surface Co(CO)2 splitting into Co(CO) and CO, all adsorbed, on Al/Co-terminated CoAl(110) precovered with 6.6 CO per nm² (in-plane cell area 0.91 nm²) was studied in harmonic transition-state theory on r2SCAN+rVV10//rev-vdW-DF2 (remark: the same calculation in rev-vdW-DF2 missed its lab check on clean surfaces' barriers; the energy of spin polarization is rev-vdW-DF2's; the slab's lower magnetic state isn't used), where its log10 of the backward rate constant in site⁻¹ s⁻¹ at 300 °C and unit coverages equals 5.0.
Within DD-PBE0 on HSE06 geometries, the complex formed by hafnium-site tungsten and oxygen-site fluorine in HfZrO4 in No. 7 (polar orthorhombic phase, Hf and Zr in alternate (001) planes, charge 0, spin 3/2, on the O site with 2 Hf and 1 Zr at a mean 2.11 Å, about C1 symmetry, nucleus: O with 2 Zr at 2.12 to 2.25 Å, 1 W at 2.16 Å and 1 Hf at 2.23 Å, 2.16 Å from the atom with the most spin) is found to have an isotropic ¹⁷O HFCC of -2.63 MHz, an axial component of the ¹⁷O hyperfine tensor, (A∥ − A_iso)/2 of 1.66 MHz, a ¹⁷O quadrupole coupling constant of -1.54 MHz and a net spin within the atom's Voronoi cell of 0.082 electrons.
Within HSE06 on r2SCAN geometries, an interstitial Ge atom in hydrogenated amorphous carbon (a-C:H) containing 36 at.% H (charge state q = 0, arithmetic mean over cells) (remark: not checked against measurements; the glass is a bond-switching model; an electronic state is unsure; charge or spin leaves the guest in some cells; a lower path may be missing; the glass settles at the lowest site, which raises the barrier) is found to have a migration barrier over 10 Å from the lowest-energy site of 2.79 eV.
A Zn atom (bonded to 4 O at 1.95 to 2.09 Å) in amorphous ternary oxide containing gallium and zinc in a mole ratio of 2 to 1 (pristine structure from quench run 5) was studied in HSE06 on r2SCAN geometries (remark: such values missed their lab check; a learned potential made the glass), where its ⁶⁷Zn NQCC (C_Q) equals 22.2 MHz.
An ordered alloy with Ni on 1 of 16 W sites in W in Im-3m (neutral W15Ni cell of symmetry Pm-3m, in tension along [100], other stresses relaxed) was studied in r²SCAN, where its stored elastic energy at 1% elongation equals 1.8 meV atom⁻¹, its stored elastic energy at 2.5% elongation equals 10.6 meV atom⁻¹, its stored elastic energy at 5% elongation equals 40.2 meV atom⁻¹, its stored elastic energy at 7.5% elongation equals 84.6 meV atom⁻¹, its stored elastic energy at 10% elongation equals 138.6 meV atom⁻¹ and its stored elastic energy at 12.5% elongation equals 196.3 meV atom⁻¹.
the loss of one H atom from adsorbed SiH(CH3)3 to the Mo(110) surface, leaving Si(CH3)3* and H*, at a chlorine precoverage of 8.0 atoms per nm² (in-plane cell area 1.12 nm²) was studied in optB88-vdW//rev-vdW-DF2 (remark: the same calculation in rev-vdW-DF2 missed its lab check on clean surfaces' barriers; the layer rearranges into a higher form than its reference, and a lower one may exist; the clean surface's value is doubtful), where its coverage-induced shift of the transition-state energy from its clean-surface value, both relative to the gas phase equals 0.56 eV.
Within transition-state theory on HSE06-D3(BJ)//r2SCAN+rVV10, the etch step (*Ge)SiHF2 → *GeH + SiF2(g) (SiF2 leaving) on H-Ge(111) surface with each top Ge atom singly terminated (simulation cell of 1.25 nm²) (remark: r2SCAN+rVV10 missed its lab check on barriers) is found to have a log (base 10) of the elementary rate constant for barrier crossing, in 1/s, at a temperature of 25 °C of -27.6, a log (base 10) of the elementary rate constant for barrier crossing, in 1/s, at a temperature of 250 °C of -10.1 and a log (base 10) of the elementary rate constant for barrier crossing, in 1/s, at a temperature of 600 °C of -0.8.
Within DLPNO-CCSD(T)/CBS//B3LYP-D4 plus ωB97M-V/SMD solvation, OH⁻-mediated Si–O bond scission in the SiO2 model cluster Si(OSiH3)F2-OSiH3 in water (microsolvated by 2 extra waters, 1 mol/L etchant, associative route) (remark: this method missed its lab check) is found to have a Gibbs energy of activation for TS1 measured from the separated reactants (Si-O formation and H transfer, 25 °C) of 33.1 kJ mol⁻¹, a free energy ΔG of the reaction intermediate referenced to infinitely separated reactants (adduct, 25 °C) of -58.2 kJ mol⁻¹, a Gibbs free energy of TS2 (Si–O bond cleavage) relative to the separated reactants at 25 °C of 3.8 kJ mol⁻¹ and a Gibbs free energy of the product complex relative to the separated reactants at 25 °C of -51.7 kJ mol⁻¹.